Relaxed structures from a DFT study of F on O's site in Zn2SnO4 (P4122)

They can include metastable forms and reference structures, such as a clean host or a free molecule. Learned potentials proposed many of the starting structures, and made any amorphous part.

A periodic cell (FO63Sn16Zn32, charge +1), relaxed in r2SCAN with forces of up to 0.11 eV/Å left:
112
Lattice="6.133 6.133 -8.6148 6.133 -6.133 -8.6148 -6.133 6.133 -8.6148" pbc="T T T"
Zn 4.76 6.128 -23.705
O 6.075 4.568 -23.633
O 4.56 3.202 -21.62
O 4.566 6.057 -21.604
O 7.705 3.203 -21.459
Zn 6.14 4.754 -21.533
Zn 4.331 7.689 -20.631
O 2.936 4.555 -19.471
Sn 7.561 3.054 -19.389
O 6.22 4.595 -19.431
O 2.926 1.576 -19.297
O 6.184 1.562 -19.332
O 9.055 1.571 -19.301
O 2.914 7.71 -19.3
Zn 4.585 4.576 -18.316
O 7.697 0.046 -17.292
O 1.568 0.056 -17.281
O 1.577 2.927 -17.306
O 7.709 2.926 -17.316
O 1.58 6.189 -17.286
O 1.59 9.059 -17.312
O 4.568 0.052 -17.178
O 10.704 0.062 -17.171
Zn 0.006 1.374 -17.228
Sn 3.069 1.431 -17.227
Zn 6.131 1.369 -17.23
Sn 9.196 1.426 -17.233
O 4.559 2.93 -17.152
O 4.604 6.214 -17.202
Zn 0.01 7.498 -17.228
Sn 3.077 7.562 -17.23
Zn 1.559 4.574 -16.154
Zn 7.688 4.558 -16.146
O 3.207 1.577 -15.157
O 9.342 1.58 -15.161
O 3.21 7.707 -15.163
Zn 4.754 0.001 -15.077
O -0.061 1.566 -15.12
O 6.071 1.563 -15.134
Sn -1.431 3.075 -15.098
Sn 4.701 3.066 -15.081
Zn -1.37 6.131 -15.071
Zn 4.742 6.128 -15.065
O -0.061 7.695 -15.138
Sn -1.428 9.199 -15.077
O 3.204 -1.58 -14.996
O 6.069 -1.567 -15.019
O -0.055 4.568 -15.02
O 3.207 4.56 -14.995
O 6.071 4.573 -15.026
Zn 1.56 1.548 -14.003
Zn 7.683 1.555 -14.014
Zn 1.556 7.687 -14.008
O 4.552 -2.926 -13
O 4.561 -0.058 -12.973
O -1.578 3.211 -13.02
O 4.553 3.205 -13.006
O -1.561 6.068 -12.972
O 4.569 6.08 -12.972
Sn 9.191 -1.452 -12.929
Sn 3.066 -1.438 -12.931
Zn 6.132 -1.369 -12.918
O 7.709 -0.054 -12.87
Sn 3.074 4.711 -12.932
Zn 0.002 4.754 -12.924
Zn 6.133 4.763 -12.924
O 1.562 6.07 -12.868
O 7.703 -2.929 -12.833
O 1.568 -0.05 -12.832
O 1.582 3.195 -12.815
O 7.717 3.196 -12.838
Zn 4.582 1.557 -11.855
Zn -1.568 7.686 -11.843
O 2.948 -1.603 -10.854
O -3.197 4.543 -10.855
O 2.959 4.577 -10.851
Sn 7.568 -3.065 -10.759
O 6.2 -1.561 -10.824
Zn 7.503 -0.002 -10.768
F 0.003 1.606 -10.831
Sn 1.502 3.125 -10.756
Sn 7.554 3.074 -10.764
O 0.067 4.531 -10.816
O 6.196 4.578 -10.825
Zn 1.369 6.147 -10.777
O 6.195 -4.566 -10.712
Zn 1.501 -0.077 -10.741
O 2.88 1.564 -10.683
O 6.182 1.569 -10.71
Zn 4.594 -1.569 -9.696
Zn -1.562 4.568 -9.686
Zn 4.602 4.592 -9.686
O 1.552 0.067 -8.687
O 1.529 2.89 -8.711
O 4.567 0.053 -8.569
Sn 3.08 1.427 -8.6
O 4.557 -3.211 -8.544
Zn 0.033 1.363 -8.471
O -1.534 2.898 -8.538
O 4.541 2.933 -8.538
Zn -4.577 4.576 -7.538
Zn 1.548 4.585 -7.524
O -0.063 1.562 -6.454
O 3.201 1.578 -6.543
Sn -1.437 3.067 -6.452
O 3.205 -1.572 -6.382
O 3.2 4.543 -6.384
Zn 1.572 1.558 -5.356
Sn 3.059 -1.426 -4.311
O 1.565 -0.06 -4.247
Zn -1.553 1.56 -3.221
Zn 1.383 0.005 -2.15

A periodic cell (FO63Sn16Zn32, charge -1), relaxed in r2SCAN with forces of up to 0.22 eV/Å left:
112
Lattice="6.133 6.133 -8.6148 6.133 -6.133 -8.6148 -6.133 6.133 -8.6148" pbc="T T T"
Zn 4.761 6.12 -23.728
O 6.091 4.569 -23.634
O 4.55 6.056 -21.663
O 4.562 3.199 -21.622
O 7.721 3.215 -21.468
Zn 6.135 4.773 -21.528
Zn 4.344 7.682 -20.621
O 2.949 4.57 -19.478
O 6.237 4.551 -19.452
Sn 7.581 3.052 -19.4
O 2.933 1.589 -19.304
O 6.199 1.568 -19.328
O 9.067 1.563 -19.3
O 2.88 7.721 -19.3
Zn 4.626 4.636 -18.319
O 1.576 0.071 -17.288
O 7.699 0.054 -17.275
O 1.585 2.938 -17.31
O 7.721 2.926 -17.323
O 1.581 6.197 -17.28
O 1.598 9.069 -17.306
O 4.563 0.065 -17.173
O 10.694 0.054 -17.193
Zn 6.134 1.377 -17.241
Sn 9.196 1.429 -17.228
Sn 3.076 1.451 -17.235
O 4.565 2.947 -17.16
Zn 0.006 7.497 -17.228
Sn 3.089 7.566 -17.231
O 4.564 6.181 -17.09
Zn 7.684 4.576 -16.164
Zn 1.569 4.583 -16.139
O 3.215 1.587 -15.169
O 9.337 1.586 -15.163
O 3.204 7.742 -15.16
Zn 4.762 0.013 -15.085
O -0.065 1.569 -15.147
O 6.078 1.578 -15.143
Sn -1.433 3.077 -15.095
Sn 4.705 3.082 -15.088
Zn -1.397 6.148 -15.078
O -0.048 7.702 -15.136
Sn -1.415 9.201 -15.077
O 3.211 -1.568 -14.996
O 6.074 -1.56 -15.017
O -0.075 4.585 -15.046
O 3.224 4.573 -14.999
O 6.087 4.573 -15.012
Zn 4.731 6.136 -15.039
Zn 1.562 1.58 -14.012
Zn 7.683 1.567 -14.012
Zn 1.566 7.702 -14.007
O 4.554 -2.918 -13.007
O 4.575 -0.059 -13
O -1.595 3.202 -13.022
O 4.568 3.206 -13.014
O 1.566 3.262 -12.958
Zn 0.017 4.799 -12.956
O -1.582 6.081 -12.994
O 4.563 6.074 -12.954
Sn 9.197 -1.452 -12.942
Sn 3.066 -1.421 -12.925
Zn 6.136 -1.364 -12.921
O 7.714 -0.053 -12.878
O 1.569 -0.034 -12.856
Sn 3.065 4.695 -12.922
Zn 6.129 4.763 -12.922
O 1.586 6.102 -12.877
O 7.71 -2.926 -12.834
O 7.71 3.203 -12.832
Zn 4.587 1.555 -11.854
Zn -1.544 7.686 -11.845
O 2.952 -1.605 -10.86
O 2.876 4.506 -10.86
O -3.221 4.563 -10.854
O 0.002 4.653 -10.873
Sn 7.58 -3.049 -10.758
O 6.206 -1.551 -10.822
Zn 1.47 0.004 -10.764
Zn 7.519 0.016 -10.771
Sn 1.312 3.009 -10.812
Sn 7.539 3.088 -10.755
O 6.171 4.586 -10.818
Zn 1.388 6.11 -10.765
O 6.202 -4.548 -10.713
F -0.478 0.987 -10.651
O 3.016 1.468 -10.678
O 6.193 1.569 -10.707
Zn 4.579 -1.54 -9.688
Zn -1.564 4.588 -9.702
Zn 4.52 4.562 -9.713
O 1.559 0.064 -8.685
Zn 6.134 -4.762 -8.62
Sn 3.08 1.448 -8.632
O 1.57 2.886 -8.614
O 4.555 -3.207 -8.546
O 4.572 0.052 -8.535
Zn 0.039 1.377 -8.508
O -1.537 2.915 -8.548
O 4.576 2.933 -8.532
Zn 1.561 4.548 -7.546
Zn -4.566 4.584 -7.542
O -0.07 1.564 -6.453
O 3.226 1.57 -6.543
Sn -1.43 3.076 -6.464
O 3.19 -1.584 -6.383
O 3.212 4.539 -6.391
Zn 1.583 1.564 -5.386
Sn 3.058 -1.428 -4.313
O 1.564 -0.052 -4.251
Zn -1.551 1.568 -3.229
Zn 1.376 0.014 -2.155

A periodic cell (FO63Sn16Zn32, charge +1), relaxed in r2SCAN with forces of up to 0.14 eV/Å left:
112
Lattice="6.133 6.133 -8.6148 6.133 -6.133 -8.6148 -6.133 6.133 -8.6148" pbc="T T T"
Zn 4.759 6.136 -23.688
O 4.554 3.2 -21.626
O 4.576 6.077 -21.576
O 7.704 3.206 -21.457
Sn 3.074 4.702 -21.516
Zn 6.134 4.754 -21.544
Zn 4.562 7.692 -20.452
O 2.919 4.547 -19.461
Sn 7.559 3.064 -19.386
O 6.189 4.57 -19.433
O 2.927 1.568 -19.305
O 6.192 1.56 -19.333
O 9.055 1.578 -19.303
O 2.924 7.705 -19.295
Zn 4.562 4.541 -18.319
O 1.564 0.047 -17.284
O 7.697 0.083 -17.287
O 1.58 2.916 -17.317
O 7.716 2.943 -17.315
O 1.562 6.178 -17.283
O 1.572 9.055 -17.307
O 4.572 0.046 -17.18
O 10.686 0.051 -17.181
Sn 3.067 1.418 -17.239
Zn 6.12 1.391 -17.236
Sn 9.209 1.451 -17.237
O 4.559 2.913 -17.15
O 4.528 6.147 -17.175
Zn 0.021 7.499 -17.222
Sn 3.053 7.554 -17.227
Zn 1.56 4.558 -16.157
Zn 7.695 4.567 -16.133
Zn 1.553 10.706 -16.149
O 3.21 1.57 -15.168
O 9.338 1.578 -15.163
O 3.204 7.703 -15.161
Zn 4.727 0.01 -15.07
O -0.062 1.555 -15.137
O 6.074 1.557 -15.129
Sn -1.426 3.061 -15.072
Sn 4.705 3.062 -15.08
Zn -1.354 6.12 -15.062
Zn 4.748 6.128 -15.068
O -0.068 7.695 -15.135
Sn -1.439 9.196 -15.08
O 3.204 -1.584 -14.993
O 6.05 -1.555 -15.004
O 9.345 -1.563 -14.977
O 3.209 4.548 -14.998
O -0.052 4.558 -15.02
O 6.072 4.572 -15.027
O -0.07 10.695 -15.029
Zn 1.561 1.533 -14.037
Zn 7.692 1.565 -13.998
Zn 1.554 7.692 -14.004
O 4.554 -2.932 -13.009
O 4.556 -0.053 -12.963
O -1.569 3.205 -12.998
O 4.551 3.204 -13.006
O -1.567 6.076 -12.976
O 4.568 6.077 -12.975
Sn 3.064 -1.435 -12.923
Zn 6.125 -1.372 -12.908
O 1.566 -0.053 -12.862
O 7.7 -0.061 -12.877
O 1.58 3.196 -12.887
Sn 3.069 4.708 -12.937
Zn -0.005 4.774 -12.933
Zn 6.134 4.758 -12.923
O 1.563 6.073 -12.87
O 7.714 -2.931 -12.847
O 7.709 3.204 -12.839
Zn 4.59 1.565 -11.849
Zn -1.562 7.69 -11.841
Sn 1.422 3.054 -10.861
O -3.206 4.548 -10.852
O 2.905 4.531 -10.857
Sn 7.564 -3.082 -10.774
O 2.921 -1.572 -10.849
O 6.199 -1.574 -10.831
Zn 1.372 -0.018 -10.775
Zn 7.505 -0.005 -10.767
Sn 7.563 3.063 -10.767
O 0.073 4.548 -10.807
O 6.187 4.561 -10.824
Zn 1.373 6.133 -10.772
O 6.188 -4.577 -10.716
O 0.07 1.572 -10.667
O 6.186 1.562 -10.704
O 2.907 1.608 -10.645
Zn 4.588 -1.597 -9.717
Zn -1.565 4.564 -9.69
Zn 4.57 4.579 -9.705
O 1.562 0.093 -8.658
F 1.62 3.039 -8.672
Zn 6.133 -4.774 -8.619
O 4.609 0.01 -8.566
Zn -0.07 1.273 -8.623
Sn 3.137 1.352 -8.617
O 4.568 -3.209 -8.532
O -1.558 2.9 -8.538
O 4.515 2.922 -8.541
Zn 1.553 4.82 -7.358
O -0.05 1.569 -6.556
O 3.184 1.586 -6.573
Sn -1.438 3.059 -6.465
O 3.215 -1.575 -6.377
Zn 1.546 1.554 -5.387
Sn 3.065 -1.434 -4.305
O 1.564 -0.06 -4.26
Zn -1.558 1.558 -3.226
Zn 1.372 -0.006 -2.156

A periodic cell (FO63Sn16Zn32, charge -1), relaxed in r2SCAN with forces of up to 0.15 eV/Å left:
112
Lattice="6.133 6.133 -8.6148 6.133 -6.133 -8.6148 -6.133 6.133 -8.6148" pbc="T T T"
Zn 4.777 6.135 -23.677
O 4.55 3.196 -21.625
O 4.57 6.072 -21.578
O 7.706 3.174 -21.458
Sn 3.074 4.695 -21.521
Zn 6.127 4.72 -21.545
O 2.924 4.543 -19.459
O 6.188 4.543 -19.453
Sn 7.566 3.046 -19.391
O 6.193 1.547 -19.334
O 2.932 1.566 -19.3
O 9.066 1.563 -19.304
O 2.918 7.689 -19.296
Zn 4.58 4.558 -18.315
O 1.57 0.045 -17.283
O 7.708 0.111 -17.276
O 1.584 2.912 -17.315
O 7.717 2.925 -17.322
O 1.532 6.175 -17.285
O 1.556 9.046 -17.319
O 4.579 0.043 -17.174
O 10.71 0.076 -17.164
Zn 0.015 1.373 -17.222
Sn 3.073 1.411 -17.231
Zn 6.13 1.394 -17.235
Sn 9.219 1.456 -17.24
O 4.515 6.148 -17.162
Sn 3.031 7.544 -17.218
O 4.556 2.913 -17.15
Zn 1.547 10.685 -16.156
Zn 1.552 4.564 -16.147
Zn 7.689 4.559 -16.146
O 3.207 1.571 -15.159
O 9.344 1.578 -15.164
Zn 4.724 0.005 -15.065
O -0.043 1.571 -15.12
O 6.077 1.565 -15.129
Sn -1.426 3.063 -15.068
Sn 4.701 3.065 -15.08
Zn -1.406 6.135 -15.093
Zn 4.727 6.129 -15.056
O -0.057 7.68 -15.121
O 3.207 7.683 -15.15
Sn -1.435 9.18 -15.09
O 9.347 -1.564 -14.979
O 3.192 4.533 -14.982
O -0.065 4.568 -15.023
O 6.064 4.569 -15.022
O -0.067 10.69 -15.019
O 6.034 -1.537 -14.937
Zn 1.571 1.551 -13.957
Zn 7.698 1.564 -13.998
Zn 1.558 7.66 -13.995
O 4.545 -2.967 -13.023
O 4.561 -0.092 -12.998
O -1.583 3.189 -13.003
O 4.574 3.206 -13.015
O -1.563 6.062 -12.981
O 4.564 6.057 -12.973
Sn 3.064 -1.466 -12.939
Zn 6.116 -1.394 -12.892
O 1.547 -0.111 -12.911
O 7.704 -0.067 -12.882
Sn -3.06 4.695 -12.917
Zn 0.007 4.726 -12.918
Sn 3.067 4.674 -12.905
Zn 6.139 4.758 -12.924
O 1.577 6.054 -12.861
O 7.716 -2.936 -12.838
O 1.579 3.192 -12.81
O 7.717 3.204 -12.844
Zn 4.611 1.534 -11.891
Zn -1.555 7.673 -11.858
Zn 4.573 7.675 -11.851
Zn -1.557 1.558 -11.827
O 2.937 -1.624 -10.872
O 2.944 1.432 -10.88
O 0.081 4.536 -10.868
Sn 7.567 -3.081 -10.771
O 6.193 -1.579 -10.82
Zn 1.392 -0.018 -10.809
Zn 7.511 -0.008 -10.774
Sn 7.575 3.063 -10.773
O -3.185 4.543 -10.847
O 2.948 4.545 -10.823
O 6.207 4.568 -10.83
Zn 1.381 6.103 -10.761
O 6.196 -4.581 -10.715
O 0.046 1.549 -10.67
O 6.207 1.556 -10.741
Sn 1.478 3.02 -10.705
Zn 4.564 -1.543 -9.695
Zn -1.5 4.534 -9.686
Zn 4.604 4.583 -9.671
O 1.526 -0.016 -8.7
Sn 3.031 1.441 -8.706
O 4.538 0.07 -8.574
Zn -0.033 1.252 -8.623
Zn 6.107 1.384 -8.627
F 0.907 3.434 -8.566
O 4.568 -3.193 -8.528
O -1.652 2.899 -8.534
O 4.634 2.948 -8.537
Zn 1.538 4.835 -7.335
O -0.053 1.552 -6.551
O 3.209 1.578 -6.554
Sn -1.423 3.06 -6.487
O 3.205 -1.59 -6.375
O -2.941 4.526 -6.393
Zn 1.571 1.556 -5.409
O 1.574 -0.059 -4.259
Zn 1.392 -0.013 -2.158

A periodic cell (FO159Sn40Zn80, charge +1), relaxed in r2SCAN:
280
Lattice="6.133 12.266 -8.6148 6.133 12.266 8.6148 12.266 -6.133 -8.6148" pbc="T T T"
Zn 17.024 6.126 -15.09
O 18.337 7.701 -15.117
O 16.828 3.206 -13.004
O 16.832 6.056 -12.98
O 16.822 9.348 -13.014
Sn 15.324 4.677 -12.929
O 13.847 6.077 -12.865
Zn 18.402 10.888 -12.921
O 13.856 9.331 -12.834
O 19.983 9.328 -12.808
Zn 16.604 7.694 -12.012
O 15.198 4.554 -10.855
O 15.2 10.68 -10.853
Zn 13.642 0.001 -10.766
Sn 13.697 3.063 -10.767
O 12.326 4.565 -10.824
Zn 13.633 6.126 -10.766
F 18.406 7.737 -10.825
Sn 13.685 9.21 -10.762
Sn 19.909 9.264 -10.753
O 12.321 10.709 -10.823
O 18.469 10.666 -10.81
Zn 19.779 12.288 -10.778
O 12.323 1.565 -10.713
O 15.194 1.578 -10.684
O 12.328 7.7 -10.711
O 15.186 7.716 -10.683
O 18.457 13.829 -10.716
O 21.329 13.845 -10.687
Zn 10.704 4.576 -9.696
Zn 16.846 4.576 -9.7
Zn 10.7 10.713 -9.695
Zn 16.837 10.704 -9.682
O 13.832 0.062 -8.666
O 13.844 2.927 -8.698
O 13.85 6.192 -8.673
O 7.713 9.056 -8.697
O 13.863 9.061 -8.698
O 7.698 12.325 -8.663
O 13.834 12.324 -8.67
O 19.971 12.316 -8.679
O 19.975 15.186 -8.698
Zn 12.267 -4.759 -8.614
O 10.699 0.057 -8.556
Zn 12.264 1.376 -8.614
Sn 15.333 1.434 -8.614
O 10.706 6.191 -8.562
O 16.871 6.216 -8.586
Zn 12.274 7.502 -8.611
Sn 9.206 7.565 -8.618
Sn 15.345 7.566 -8.614
O 10.699 12.326 -8.559
O 16.835 12.32 -8.562
Zn 12.266 13.643 -8.614
Zn 18.401 13.642 -8.614
Sn 15.335 13.699 -8.618
Sn 21.47 13.702 -8.617
O 10.686 2.928 -8.532
Zn 18.429 7.499 -8.458
O 16.864 9.035 -8.531
O 10.694 9.062 -8.535
O 16.823 15.192 -8.534
Zn 13.821 -1.559 -7.546
Zn 7.689 4.572 -7.543
Zn 13.819 4.571 -7.543
Zn 7.688 10.701 -7.546
Zn 13.818 10.71 -7.54
Zn 19.951 10.726 -7.521
Zn 19.953 16.834 -7.544
O 9.344 -4.553 -6.539
Sn 10.835 -3.056 -6.48
Zn 10.892 0.004 -6.459
O 9.338 1.576 -6.543
O 12.206 1.567 -6.512
O 15.474 1.579 -6.544
Sn 10.831 3.07 -6.462
Zn 10.889 6.133 -6.461
O 6.078 7.701 -6.513
O 9.343 7.711 -6.547
O 12.212 7.698 -6.519
O 15.478 7.707 -6.546
Sn 4.706 9.199 -6.463
Sn 10.837 9.198 -6.467
Zn 10.891 12.266 -6.463
Zn 17.02 12.27 -6.458
O 9.337 13.843 -6.538
O 12.205 13.832 -6.513
O 15.475 13.841 -6.548
O 18.341 13.83 -6.518
O 21.608 13.842 -6.546
Sn 10.834 15.333 -6.465
Sn 16.967 15.333 -6.464
Zn 17.02 18.395 -6.462
O 9.338 -1.575 -6.377
O 12.213 -1.565 -6.398
O 9.334 4.555 -6.379
O 12.208 4.568 -6.408
O 15.472 4.562 -6.38
Zn 16.997 6.126 -6.439
O 18.332 7.699 -6.446
Sn 16.956 9.205 -6.442
O 6.08 10.703 -6.398
O 9.336 10.688 -6.38
O 12.206 10.701 -6.406
O 15.467 10.686 -6.377
O 18.336 10.697 -6.404
O 12.205 16.833 -6.406
O 15.47 16.819 -6.38
O 18.343 16.832 -6.405
O 21.606 16.817 -6.38
Zn 7.69 1.562 -5.391
Zn 13.826 1.559 -5.391
Zn 7.699 7.683 -5.393
Zn 13.824 7.687 -5.385
Zn 7.694 13.814 -5.385
Zn 13.83 13.822 -5.392
Zn 19.96 13.817 -5.391
Zn 19.95 19.953 -5.396
O 10.706 -0.066 -4.352
O 4.548 3.204 -4.389
O 10.687 3.207 -4.392
O 16.822 3.209 -4.394
O 4.565 6.072 -4.363
O 10.697 6.074 -4.363
O 16.827 6.071 -4.35
O 10.692 9.336 -4.396
O 16.814 9.345 -4.38
O 10.693 12.205 -4.357
O 16.829 12.208 -4.361
O 10.681 15.472 -4.389
O 16.823 15.471 -4.393
O 10.708 18.346 -4.367
O 16.835 18.339 -4.361
Zn 6.127 -1.372 -4.307
Sn 9.19 -1.42 -4.311
O 7.691 -0.054 -4.254
Sn 9.196 4.7 -4.309
Sn 15.328 4.696 -4.304
Zn 6.132 4.756 -4.307
Zn 12.263 4.758 -4.307
O 7.696 6.075 -4.253
O 13.831 6.072 -4.253
Sn 9.204 10.821 -4.318
Sn 15.326 10.838 -4.303
Zn 6.142 10.884 -4.302
Zn 12.266 10.888 -4.307
Zn 18.394 10.895 -4.298
O 13.827 12.21 -4.253
O 19.963 12.207 -4.254
Sn 9.21 16.98 -4.32
Zn 12.273 17.023 -4.309
Sn 15.333 16.964 -4.31
Zn 18.398 17.023 -4.308
O 13.836 18.34 -4.254
O 13.833 -0.063 -4.248
O 7.706 3.205 -4.226
O 13.843 3.201 -4.223
O 7.711 9.337 -4.226
O 13.843 9.337 -4.226
O 19.973 9.344 -4.214
O 7.705 12.215 -4.211
O 13.842 15.468 -4.225
O 19.972 15.463 -4.224
Zn 4.572 1.557 -3.226
Zn 10.707 1.565 -3.236
Zn 4.571 7.688 -3.233
Zn 10.713 7.69 -3.235
Zn 16.841 7.692 -3.227
Zn 10.719 13.826 -3.246
Zn 16.843 13.828 -3.235
Zn 10.715 19.964 -3.235
Zn 16.844 19.957 -3.234
Zn 7.51 0.006 -2.152
Sn 7.563 3.065 -2.155
Sn 13.697 3.068 -2.152
O 2.923 4.558 -2.232
O 6.189 4.565 -2.208
O 9.056 4.553 -2.238
O 12.323 4.566 -2.208
O 15.189 4.555 -2.235
Zn 7.506 6.126 -2.151
Zn 13.641 6.132 -2.153
Sn 7.567 9.18 -2.161
Sn 13.702 9.195 -2.155
O 6.221 10.724 -2.198
O 9.087 10.663 -2.237
O 12.331 10.699 -2.208
O 15.189 10.69 -2.234
O 18.457 10.702 -2.202
Zn 13.643 12.267 -2.152
Sn 13.703 15.328 -2.156
O 9.103 16.847 -2.235
O 12.335 16.832 -2.21
O 15.195 16.818 -2.239
Zn 13.651 18.4 -2.155
Sn 13.699 21.461 -2.153
O 2.924 1.579 -2.067
O 6.189 1.566 -2.098
O 9.06 1.575 -2.073
O 6.186 7.698 -2.099
O 9.062 7.703 -2.071
O 12.324 7.699 -2.099
O 15.193 7.708 -2.069
O 18.458 7.698 -2.098
Sn 19.829 9.201 -2.145
Zn 7.638 12.184 -2.123
O 9.011 13.832 -2.066
O 12.313 13.835 -2.094
O 15.192 13.839 -2.07
O 12.326 19.961 -2.098
O 15.198 19.976 -2.072
Zn 4.571 4.579 -1.08
Zn 10.703 4.576 -1.084
Zn 16.837 4.577 -1.083
Zn 10.735 10.692 -1.065
Zn 16.835 10.715 -1.084
Zn 10.746 16.854 -1.061
O 1.573 2.924 -0.076
O 7.709 2.924 -0.085
O 7.697 6.192 -0.053
O 13.833 6.19 -0.051
O 7.714 9.061 -0.09
O 13.843 9.058 -0.082
O 7.682 12.336 -0.073
O 13.83 12.324 -0.052
O 7.659 15.157 -0.097
O 13.837 15.188 -0.084
O 13.837 18.457 -0.054
Sn 3.067 1.433 0.003
Zn 6.133 7.508 0.001
Zn 12.267 7.504 0
Sn 9.201 7.56 0
Sn 15.331 7.564 0
Zn 12.27 13.64 0.003
Sn 9.207 13.694 0.019
Sn 15.333 13.698 0.001
Zn 12.273 19.776 0.002
O 4.551 2.93 0.084
O 4.567 6.194 0.056
O 10.7 6.188 0.054
O 16.833 6.192 0.054
O 4.556 9.068 0.081
O 10.691 9.056 0.087
O 16.821 9.061 0.076
O 10.692 12.322 0.051
O 10.663 15.197 0.084
O 10.705 18.462 0.063
O 10.691 21.329 0.084
Zn 7.688 4.569 1.071
Zn 7.686 10.689 1.078
Zn 13.82 10.703 1.071
Zn 4.765 6.139 2.149
O 6.078 7.707 2.097
O 9.338 7.711 2.069
O 12.204 7.697 2.1
O 9.324 13.846 2.075
O 12.197 13.831 2.096
O 3.201 4.552 2.236
Sn 4.701 9.202 2.152
Sn 10.831 9.197 2.155
O 6.07 10.712 2.202
O 9.333 10.691 2.234
O 12.205 10.698 2.209
Zn 10.89 12.262 2.161
Sn 10.83 15.334 2.161
O 9.329 16.814 2.237
O 12.202 16.83 2.204
Zn 10.892 18.402 2.158
Zn 7.695 7.686 3.227
Zn 7.702 13.822 3.278
O 10.691 9.34 4.224
Sn 9.198 10.827 4.31
Zn 6.129 10.888 4.313
O 10.692 12.208 4.252
Sn 9.197 16.966 4.313
O 7.709 9.336 4.39
O 7.697 12.198 4.373
O 6.192 10.696 6.411
O 9.058 10.685 6.379
Zn 7.508 12.262 6.469

A periodic cell (FO63Sn16Zn32, charge +1), relaxed in HSE06 with forces of up to 0.17 eV/Å left:
112
Lattice="6.133 6.133 -8.6148 6.133 -6.133 -8.6148 -6.133 6.133 -8.6148" pbc="T T T"
Zn 4.753 6.13 -23.704
O 4.549 3.201 -21.632
O 4.553 6.043 -21.6
Zn 6.138 4.746 -21.533
O 7.715 3.204 -21.446
Zn 4.339 7.683 -20.631
O 2.94 4.546 -19.48
Sn 7.572 3.051 -19.388
O 6.234 4.581 -19.427
O 2.93 1.584 -19.291
O 6.199 1.572 -19.336
O 9.059 1.577 -19.291
O 2.919 7.718 -19.297
Zn 4.589 4.577 -18.31
O 1.574 0.071 -17.28
O 7.707 0.063 -17.29
O 1.588 2.929 -17.319
O 7.718 2.926 -17.327
O 1.59 6.207 -17.284
O 1.601 9.057 -17.326
O 4.559 0.068 -17.181
O 10.695 0.078 -17.173
Zn 0.006 1.385 -17.228
Sn 3.066 1.436 -17.232
Zn 6.129 1.38 -17.23
Sn 9.199 1.436 -17.231
O 4.598 6.226 -17.2
Zn 0.01 7.507 -17.229
Sn 3.084 7.571 -17.233
O 4.546 2.93 -17.137
Zn 1.554 4.577 -16.16
Zn 7.68 4.561 -16.152
Zn 1.55 10.712 -16.16
O 3.202 1.587 -15.169
O 9.334 1.588 -15.168
O 3.207 7.715 -15.172
Zn 4.745 0 -15.078
O -0.075 1.576 -15.116
O 6.054 1.572 -15.132
Sn -1.438 3.07 -15.094
Sn 4.693 3.066 -15.078
Zn -1.378 6.131 -15.071
Zn 4.733 6.128 -15.06
O -0.076 7.705 -15.136
Sn -1.437 9.201 -15.075
O 3.198 -1.588 -14.988
O -0.071 4.559 -15.026
O 3.204 4.552 -14.987
O 6.055 4.564 -15.028
O -0.073 10.692 -15.024
Zn 1.555 1.547 -13.999
Zn 7.672 1.553 -14.011
Zn 1.55 7.685 -14.002
O 4.544 -2.928 -13.01
O 4.554 -0.073 -12.971
O -1.589 3.203 -13.026
O 4.542 3.206 -13.015
O -1.569 6.052 -12.971
O 4.559 6.063 -12.967
Sn 9.191 -1.46 -12.927
Sn 3.07 -1.449 -12.932
Zn 6.132 -1.381 -12.918
O 7.718 -0.069 -12.874
Zn 0.001 4.742 -12.926
Sn 3.074 4.703 -12.933
Zn 6.133 4.753 -12.923
O 1.571 6.053 -12.869
O 7.715 -2.931 -12.825
O 1.579 -0.066 -12.836
O 1.592 3.194 -12.799
O 7.729 3.196 -12.828
Zn 4.588 1.555 -11.862
Zn -1.562 7.684 -11.848
O 2.952 -1.61 -10.864
O -3.194 4.534 -10.865
O 2.97 4.575 -10.858
Sn 7.578 -3.066 -10.762
O 6.215 -1.57 -10.819
Zn 7.511 -0.003 -10.769
F 0.027 1.613 -10.831
Sn 1.523 3.133 -10.757
Sn 7.563 3.074 -10.767
O 0.085 4.522 -10.812
O 6.212 4.567 -10.82
Zn 1.377 6.15 -10.778
O 6.21 -4.555 -10.715
Zn 1.514 -0.087 -10.742
O 2.877 1.571 -10.68
O 6.197 1.578 -10.714
Zn 4.6 -1.567 -9.691
Zn -1.558 4.573 -9.683
Zn 4.612 4.594 -9.676
O 1.557 0.084 -8.688
O 1.532 2.891 -8.73
O 4.553 0.071 -8.572
Sn 3.072 1.435 -8.607
O 4.548 -3.206 -8.527
Zn 0.031 1.373 -8.459
O -1.544 2.906 -8.521
O 4.525 2.929 -8.526
Zn 1.542 4.588 -7.53
O 3.195 1.585 -6.558
O 3.2 -1.581 -6.376
O -0.08 1.572 -6.45
Sn -1.447 3.071 -6.446
O 3.194 4.536 -6.374
O -0.077 4.558 -6.409
Zn 1.565 1.554 -5.352
Sn 3.065 -1.435 -4.311
O 1.575 -0.077 -4.25
Zn -1.547 1.557 -3.224
Zn 1.39 0.007 -2.15
